First-principles data

SnCd₂STe₂ (Imm2), cell parameters taken from SnGe₂STe₂
functional: DFT-r2SCAN
density of states N(E) averaged over approximately E_F ± 0.2 eV: 0.195 states/eV per atom

VTe₃ (Cmcm), pressure: 0.5 GPa
functional: DFT (LDA)
density of states N(E) averaged over approximately E_F ± 0.2 eV: 0.505 states/eV per atom

Cu5Zn4Sn (P4/mmm)
functional: BEEF-vdW
density of states N(E) averaged over approximately E_F ± 0.2 eV: 0.275 states/eV per atom

SrIrNi (Imma), under uniaxial strain of +1.6% in the [100] direction, other dimensions fixed
functional: HSE12s+SOC
density of states N(E) averaged over approximately E_F ± 0.2 eV: 0.469 states/eV per atom

CoAgCu2 (Pmm2)
functional: HSE03
density of states N(E) averaged over approximately E_F ± 0.2 eV: 0.317 states/eV per atom
spin polarization near the Fermi level: -30.21 %
maximum local spin moment: 2.192 μ_B

Pt3Si4 (C2/m)
functional: DFT-HSE06
density of states N(E) averaged over approximately E_F ± 0.2 eV: 0.256 states/eV per atom

HgAg₄ (Immm)
functional: DFT-HSE06
density of states N(E) averaged over approximately E_F ± 0.2 eV: 0.236 states/eV per atom

W₃Mo₅ (Imm2)
functional: DFT-r2SCAN
density of states N(E) averaged over approximately E_F ± 0.2 eV: 0.489 states/eV per atom

PdCoAu₆ (I4/mmm)
functional: MVS
density of states N(E) averaged over approximately E_F ± 0.2 eV: 0.659 states/eV per atom
spin polarization near the Fermi level: -58.24 %
maximum local spin moment: 2.199 μ_B

NiAu₅In₄ (C2/m)
functional: DFT-r2SCAN
density of states N(E) averaged over approximately E_F ± 0.2 eV: 0.406 states/eV per atom

NbCr₃C₄ (Pm3̄m), (001) in-plane biaxial strain of -1%
functional: SCAN+rVV10
density of states N(E) averaged over approximately E_F ± 0.2 eV: 0.527 states/eV per atom
spin polarization near the Fermi level: 75.94 %
maximum local spin moment: 2.364 μ_B

URhAl (P6̄2m)
functional: DFT-HSE06
density of states N(E) averaged over approximately E_F ± 0.2 eV: 0.464 states/eV per atom
spin polarization near the Fermi level: 10.87 %
maximum local spin moment: 1.983 μ_B
experiment: ordered moment 0.94 μB (ZrNiAl type, for U, polarized neutron diffraction)

Ba₃In₂Bi₄ (C2/m), ε_[001] = +1%, uniaxial
functional: DFT-r2SCAN
density of states N(E) averaged over approximately E_F ± 0.2 eV: 0.140 states/eV per atom
energy difference ΔE with respect to the unstrained lattice: 0.275 meV atom⁻¹
uniaxial stress (tension positive): 0.294 GPa

GeSnC (Ima2), at 9 GPa
functional: WC
density of states N(E) averaged over approximately E_F ± 0.2 eV: 0.347 states/eV per atom

TaTi₃ (I4/mmm)
functional: DFT-r2SCAN
density of states N(E) averaged over approximately E_F ± 0.2 eV: 1.429 states/eV per atom
average Fermi velocity: 3.236 10⁵ m/s

TiCuB (R3m)
functional: AM05
density of states N(E) averaged over approximately E_F ± 0.2 eV: 0.552 states/eV per atom